First-principles data

AgAs2O6 (C2/m)
functional: DFT-HSE06
theoretical VBM–CBM gap: 2.01 eV

B8BaS16Sr3 (#16)
functional: DFT-r2SCAN
mass density: 2.95 g/cm³
energy above the convex hull of competing phases: 10 meV/atom
cohesive energy (E_coh): 4.83 eV/atom

AlCsTe2 (#122)
functional: HSE06+D3
atomic volume: 36.8 A^3/atom

AcB2C (#166)
functional: DFT-r2SCAN
formation energy: -0.38 eV/atom

NpB2 (P6/mmm)
functional: DFT-r2SCAN
mass density: 12.37 g/cm³
energy above the convex hull of competing phases: -52 meV/atom
cohesive energy (E_coh): 6.13 eV/atom
electronic density of states at the Fermi level N(E_F): 0.59 per eV per atom
experiment: density 12.47 g/cm³ (hexagonal, theoretical density from lattice)

FeNiSi2 (P21), (010) surface
functional: DFT-r2SCAN
surface energy γ: 1.80 J m⁻²

Fe18CoGa4Te4 (P4/mmm)
functional: DFT-r2SCAN
formation energy: -0.03 eV/atom

I2Mn10Pd33Rh (#38), (001) facet
functional: PET-MAD, on structures that it relaxed and DFT didn't
remark: on the second side of (001), next to Mn and Pd
machine-learned force field (MLFF) energy of side-by-side H2 dissociation products at MLFF-optimized geometries: 1.02 eV